## otherwise uncovered (110) surface of InSb, reaction Cl* → Cl(g) (desorption of a radical) at a surface In atom, with a bare neighbouring Sb atom, 1.80 nm² surface cell
rev-vdW-DF2//r2SCAN+rVV10 results
remark: not checked against measurements
energy cost of desorption: 2.82 eV

## bare Ru(0001), band of the skeletal bend at C bonded to O and Ru (mixed with the skeletal bend at Ru bonded to C and 9 Ru; 2 modes per cell) at the reacting site before the step W(CO)5* → W(CO)4* + CO* (earlier: W(CO)6 dissociates at its bond to CO), 1.0 nm² cell
rev-vdW-DF2 results
remark: such values missed their lab check in r2SCAN+rVV10
intensity-weighted mean harmonic frequency: 410 cm-1

## diamond cubic Si, complex of substitutional S and substitutional Sn (SSi–SnSi), charge +1, spin 1/2, about C3v symmetry, nucleus: Si with 4 Si at 2.35 to 2.36 Å, 3.86 Å from the atom with the most spin, mean of 3 alike
PBEsol on HSE06 geometries results
remark: probably depends on the cell's size; the isotropic part lacks core polarization
A_iso(²⁹Si): -5.17 MHz
A_dip(²⁹Si) (A∥ = A_iso + 2A_dip): -0.48 MHz

## IrSi [No. 62], freestanding nanowire (growth direction [001], diameter 1.07 nm), 40-atom Ir20Si20 repeat unit, axial transport at 300 K
RPBE on rescaled r2SCAN geometries results
remark: not checked against measurements
G_ball: 3.19 G₀
ballistic conductance per unit cross-sectional area: 0.268 ×10¹⁵ S/m²
ballistic G/A as a fraction of the bulk value: 0.826
conductivity ratio σ/σ_bulk assuming equal, constant relaxation times: 0.465